## hydroxylated monoclinic HfO2 (-111) facet with 2.3 terminal OH and 2.3 μ-OH groups per nm², O atom (bonded to C and Ti) of intact adsorbed Ti(OMe)4, coverage 0.76 per nm²
r2SCAN ΔSCF on r2SCAN+rVV10 geometries results
remark: its lab check passed, but had no case like this; a bond of the surface opens
O 1s binding energy (referenced to the vacuum level of the adsorbate-free surface, calibrated to one measured line): 537.48 eV
oxygen 1s core-electron binding energy shift (ΔCEBE) from the same level in the substrate: 2.27 eV
initial-state part of BE(O 1s) − BE(substrate O 1s): 1.67 eV
final-state (screening) contribution to the O 1s binding energy shift from the substrate line: 0.60 eV

## hydroxylated anatase TiO2(001) surface (4.7 terminal OH/nm²), surface O atom (bonded to H and 2 Ti; 1.3 Å below the adsorbate-free surface's top heavy atom) beside intact adsorbed SiHCl3, coverage 0.78 per nm²
PBEsol ΔSCF on r2SCAN+rVV10 geometries results
remark: its lab check passed, but had no case like this; the real surface's full reconstruction is left out
O 1s binding energy (referenced to the vacuum level of the adsorbate-free surface, calibrated to one measured line): 536.91 eV
oxygen 1s core-electron binding energy shift (ΔCEBE) from the same level in the substrate: 1.23 eV

## hydroxylated hexagonal La2O3(0001), with 10.0 OH per nm², O atom (bonded to Mo, and to La of the surface) of intact adsorbed MoO2Cl2, coverage 0.83 per nm²
PBEsol ΔSCF on r2SCAN+rVV10 geometries results
remark: its lab check passed, but had no case like this; one of several forms of this termination; the surface is metastable, as it has a lower form; partly dissociated, with a bond stretched by over 18%; a bond of the surface opens; a little less sure, as it converged slowly
O 1s binding energy (referenced to the vacuum level of the adsorbate-free surface, calibrated to one measured line): 534.26 eV

## pristine molybdenum (110) substrate, O atom (bonded to C and Ti, and to 2 Mo of the surface) of intact adsorbed Ti(OiPr)4, coverage 0.65 per nm²
r2SCAN ΔSCF on r2SCAN+rVV10 geometries results
remark: its lab check passed, but had no case like this
O 1s binding energy (referenced to the Fermi level, calibrated to one measured line): 532.03 eV

## Al2O3(1-102) (α phase, hydroxylated, terminal OH: 4.1 nm⁻², bridging OH: 4.1 nm⁻²), O atom (bonded to C, and to Al of the surface) of intact adsorbed acetylacetone (enol), coverage 0.82 per nm²
HSE06 ΔSCF on r2SCAN+rVV10 geometries results
remark: at best metastable, as a reacted form is lower
O 1s binding energy (referenced to the vacuum level of the adsorbate-free surface, calibrated to one measured line): 537.22 eV
oxygen 1s core-electron binding energy shift (ΔCEBE) from the same level in the substrate: 1.46 eV

## α-cristobalite SiO2(101) with 4.9 single silanols per nm², surface O atom (bonded to Si, and to Si of the adsorbate; 0.3 Å below the adsorbate-free surface's top heavy atom) beside the adsorbed product of the step O-SiHMe(OEt)* + O3 → O-SiMe(OEt)(OOOH)* (earlier: SiHMe(OEt)2 binds at O-H and loses OEt as EtOH), coverage 0.61 per nm²
r2SCAN ΔSCF on r2SCAN+rVV10 geometries results
remark: its lab check passed, but had no case like this; the product may have lower forms
O 1s binding energy (referenced to the vacuum level of the adsorbate-free surface, calibrated to one measured line): 538.08 eV
oxygen 1s core-electron binding energy shift (ΔCEBE) from the same level in the substrate: 0.10 eV
initial-state part of BE(O 1s) − BE(substrate O 1s): 0.13 eV
final-state (screening) contribution to the O 1s binding energy shift from the substrate line: -0.03 eV

## hydroxylated m-ZrO2(001) at a bridging OH coverage of 7.5 nm⁻², surface O atom (bonded to H and 2 Zr; accepting an H bond from O, donating an H bond to O; 0.2 Å below the adsorbate-free surface's top heavy atom) beside reacted acetic acid (split into C2H3O2 (on Zr) and H (on O)), coverage 0.93 per nm²
HSE06 ΔSCF on r2SCAN+rVV10 geometries results
remark: its lab check passed, but had no case like this; other products may be lower
O 1s binding energy (referenced to the vacuum level of the adsorbate-free surface, calibrated to one measured line): 536.20 eV
oxygen 1s core-electron binding energy shift (ΔCEBE) from the same level in the substrate: 1.15 eV

## am-InGaZnO4 with a surface OH concentration of 6.9 per nm², O atom (in C2H6GaO; bonded to H and Ga, and to Ga of the surface; donating an H bond to O) of the adsorbed product of the step O-GaEt2* + H2O → O-GaEt(OH)* + C2H6 (earlier: GaEt3 binds at O-H and loses Et as C2H6), coverage 0.86 per nm²
PBEsol ΔSCF on r2SCAN+rVV10 geometries results
remark: its lab check passed, but had no case like this; one small patch, and a learned potential made the glass; the surface is metastable, as it has a lower form; the product may have lower forms
O 1s binding energy (referenced to the vacuum level of the adsorbate-free surface, calibrated to one measured line): 536.30 eV
oxygen 1s core-electron binding energy shift (ΔCEBE) from the same level in the substrate: 1.65 eV

## hydroxylated cubic bixbyite In2O3(111) (3.4 bridging OH/nm²), surface O atom (bonded to In, and to Ti of the adsorbate; 0.6 Å above the adsorbate-free surface's top heavy atom) beside the adsorbed product of the step O-H* + Ti(OiPr)4 → O-Ti(OiPr)3* + iPrOH, coverage 0.56 per nm²
r2SCAN ΔSCF on r2SCAN+rVV10 geometries results
remark: its lab check passed, but had no case like this; the product may have lower forms
O 1s binding energy (referenced to the vacuum level of the adsorbate-free surface, calibrated to one measured line): 534.46 eV
oxygen 1s core-electron binding energy shift (ΔCEBE) from the same level in the substrate: 0.59 eV
initial-state part of BE(O 1s) − BE(substrate O 1s): 0.31 eV
final-state (screening) contribution to the O 1s binding energy shift from the substrate line: 0.28 eV

## bare θ-TaN(0001), ending in Ta, O atom (in C5HF6O2; bonded to C, and to 3 Ta of the surface; one of 2 alike) of reacted hexafluoroacetylacetone (enol) (split into C5HF6O2 (on Ta) and H (on Ta)), coverage 1.12 per nm²
r2SCAN ΔSCF on r2SCAN+rVV10 geometries results
remark: its lab check passed, but had no case like this; the surface is metastable, as it has a lower form; other products may be lower
O 1s binding energy (referenced to the Fermi level, calibrated to one measured line): 532.53 eV

## hydroxylated wurtzite ZnO(0001), with 5.6 bridging OH per nm², surface O atom (bonded to Zn, and to Si of the adsorbate; accepting an H bond from O; 0.6 Å above the adsorbate-free surface's top heavy atom) beside reacted SiH2Cl2 (split into ClH2Si (on O) and Cl (on Zn)), coverage 0.92 per nm²
HSE06 ΔSCF on r2SCAN+rVV10 geometries results
remark: its lab check passed, but had no case like this; the slab has an unscreened polarization field; the slab's own field lowers the top's lines by roughly 0.2 eV against the substrate's; other products may be lower
O 1s binding energy (referenced to the vacuum level of the adsorbate-free surface, calibrated to one measured line): 533.86 eV
oxygen 1s core-electron binding energy shift (ΔCEBE) from the same level in the substrate: 0.75 eV

## OH-covered β-Ga2O3(010) (terminal hydroxyl density 5.8 nm⁻², bridging hydroxyl density 5.8 nm⁻²), O atom (in C2H6GaO; bonded to H and Ga, and to Ga of the surface; accepting an H bond from O) of the adsorbed product of the step O-GaEt2* + H2O → O-GaEt(OH)* + C2H6 (earlier: GaEt3 binds at O-H and loses Et as C2H6), coverage 0.73 per nm²
r2SCAN ΔSCF on r2SCAN+rVV10 geometries results
remark: its lab check passed, but had no case like this; the product may have lower forms
O 1s binding energy (referenced to the vacuum level of the adsorbate-free surface, calibrated to one measured line): 537.25 eV
oxygen 1s core-electron binding energy shift (ΔCEBE) from the same level in the substrate: 1.51 eV
initial-state part of BE(O 1s) − BE(substrate O 1s): 0.62 eV
final-state (screening) contribution to the O 1s binding energy shift from the substrate line: 0.89 eV